Cs2MoBr4 in P4/mmm / r²SCAN+rVV10 / mass per unit volume 4.50 g/cc / energy relative to competing phases 155 meV per atom / atomization energy per atom 3.30 eV/atom
MnKCl$_{3}$ in Pnma / r²SCAN+U / mass per unit volume 2.68 g/cc / energy relative to competing phases 5 meV per atom [expt.: MnKCl3 (tetragonal perovskite): density = 2.67 g/cm³ (flotation in toluene)]
Fe4F11 in P1 / r²SCAN+U / mass per unit volume 3.28 g/cc / energy relative to competing phases 70 meV per atom
KInSn2S6 in C2/m / r²SCAN+rVV10 / mass per unit volume 3.52 g/cc / atomization energy per atom 3.69 eV/atom [expt.: KInSn2S6 (trigonal): density = 3.162 g/cm³ (100 K, calculated from X-ray cell)]
β-KSiH$_{3}$ / DFT (PBE) / mass per unit volume 1.40 g/cc / energy relative to competing phases -56 meV per atom / atomization energy per atom 2.58 eV/atom
ZrPa$_{2}$O$_{5}$S$_{2}$ in P3m1 / r²SCAN+rVV10 / mass per unit volume 6.96 g/cc / energy relative to competing phases 50 meV per atom / atomization energy per atom 7.24 eV/atom
RhMnThSi$_{2}$ in P4$_{2}$/mmc / r2SCAN meta-GGA / mass per unit volume 8.58 g/cc / atomization energy per atom 5.67 eV/atom / density of states at the Fermi level 0.501 per eV per atom
HgCs$_{2}$I$_{4}$ in P2$_{1}$/m / r²SCAN+rVV10 / mass per unit volume 4.90 g/cc / energy relative to competing phases -6 meV per atom / atomization energy per atom 2.36 eV/atom
MnCo3B in Pm-3m / r2SCAN meta-GGA / mass per unit volume 7.48 g/cc / atomization energy per atom 4.70 eV/atom / density of states at the Fermi level 0.506 per eV per atom
CrCsTe in P4/nmm / r²SCAN+rVV10 / mass per unit volume 5.20 g/cc / energy relative to competing phases 147 meV per atom / atomization energy per atom 2.97 eV/atom
WPdCa$_{2}$O$_{6}$ in P2$_{1}$/c / r2SCAN meta-GGA / mass per unit volume 6.35 g/cc / energy relative to competing phases 121 meV per atom / atomization energy per atom 5.74 eV/atom
RbSiBO$_{4}$ in P6$_{3}$ / DFT (PBE) / mass per unit volume 3.53 g/cc / energy relative to competing phases 59 meV per atom / atomization energy per atom 5.89 eV/atom
SbTeBr in P3m1 / r²SCAN+rVV10 / mass per unit volume 5.50 g/cc / energy relative to competing phases -26 meV per atom / atomization energy per atom 2.65 eV/atom
Au$_{3}$AgS$_{2}$ in R$\bar{3}$m / vdW-DF3-opt2 / mass per unit volume 9.13 g/cc
Pd$_{2}$FeNaO$_{6}$ in P2$_{1}$/m / r²SCAN+U / mass per unit volume 4.89 g/cc
Ir$_{2}$Hf$_{3}$Si$_{3}$ in Cmcm / DFT (PBE) / mass per unit volume 12.67 g/cc / energy relative to competing phases 43 meV per atom / atomization energy per atom 6.92 eV/atom / density of states at the Fermi level 0.57 per eV per atom
CoAcH$_{6}$ in R$\bar{3}$m / r2SCAN meta-GGA / mass per unit volume 6.54 g/cc / energy relative to competing phases -153 meV per atom / atomization energy per atom 3.27 eV/atom
Fe$_{2}$BaO$_{4}$ in Cmc2$_{1}$ / r²SCAN+U / mass per unit volume 4.77 g/cc / energy relative to competing phases -25 meV per atom [expt.: density = 4.806 g/cm³ (orthorhombic, X-ray density, XRD Rietveld refinement)]
TaCr$_{2}$O$_{6}$ in P2$_{1}$ / r²SCAN+U+rVV10 / mass per unit volume 6.81 g/cc / energy relative to competing phases 5 meV per atom
AsClF₈ in C2/c / r²SCAN+D4 / mass per unit volume 3.06 g/cc / energy relative to competing phases -52 meV per atom [expt.: AsClF8 (monoclinic): density = 2.874 g/cm³ (single crystal, X-ray density, single-crystal X-ray diffraction)]
LiSmSe2 in Fd-3m / DFT (PBE) / mass per unit volume 5.34 g/cc / energy relative to competing phases -16 meV per atom
wurtzite MgS / r2SCAN meta-GGA / mass per unit volume 2.06 g/cc / energy relative to competing phases 23 meV per atom / atomization energy per atom 3.99 eV/atom [expt.: MgS (Fm-3m): cohesive energy = 185 kcal/mol, or 4.01 eV per atom (298 K); MgS (cubic, Fm-3m): density = 2.68 g/cm³ (298 K)]
D019 PtCo$_{3}$ / DFT (PBE) / mass per unit volume 12.62 g/cc / energy relative to competing phases -50 meV per atom / atomization energy per atom 5.24 eV/atom / density of states at the Fermi level 0.57 per eV per atom
MoSbCl$_{8}$ in P2 / r²SCAN+U+rVV10 / mass per unit volume 3.25 g/cc / energy relative to competing phases 66 meV per atom